[HSE06 on r²SCAN geometries] amorphous InGaZnO4, In atom (bonded to 5 O; to 6 O without the defect; 3.30 Å from the defect) at interstitial H (charge -1; as H on metal; nearest metals In at 1.8 Å, In at 2.0 Å, Ga at 2.7 Å, Zn at 2.7 Å and Zn at 3.0 Å) (remark: such values missed their lab check, which had only other elements; a learned potential made the glass; usually not the lowest form at this charge; includes a lasting rearrangement of the glass): ¹¹⁵In NMR quadrupolar coupling parameter C_Q = -230 MHz
[DFT (r2SCAN)] monoclinic hafnium(IV) oxide (P2₁/c, monoclinic), Hᵢ-Hᵢ associate, total spin moment of 1 μB in the +1 charge state and 0 μB in the 0 charge state, with a metastable structure in the +1 charge state (remark: one charge is never the lowest (negative U); such values missed their lab check): energy released on relaxing charge state 0 from the equilibrium geometry of charge state +1 to its own = 4.15 eV
[r²SCAN+rVV10] a shorted capacitor of wurtzite Al0.67Sc0.33N (0001) between Al(111) electrodes, 8 cation planes thick, ordered alloy with zigzag chains of the rarer cation, fcc Al strained to fit the film, abrupt single-domain model, with 1 N added for each outermost cation at its top interface, polarized away from the top interface, planes counted from the interface that the polarization points away from (remark: not checked against measurements; an electrode reconstructed): plane-resolved DOS at E = E_F in cation plane no. 1 = 0.0015 per eV per cation, plane-resolved DOS at E = E_F in cation plane no. 2 = 0.00012 per eV per cation, plane-resolved DOS at E = E_F in cation plane no. 3 = 2.9e-05 per eV per cation, plane-resolved DOS at E = E_F in cation plane no. 4 = 1.7e-05 per eV per cation, plane-resolved DOS at E = E_F in cation plane no. 5 = 0.00012 per eV per cation, plane-resolved DOS at E = E_F in cation plane no. 6 = 0.00064 per eV per cation
[scalar-relativistic PBE0] single gas-phase pair of neutral N and Ne atoms, spin-polarized (unrestricted), lowest state found (remark: unlike r2SCAN's): 2M_S at R = 0.7 Å = 3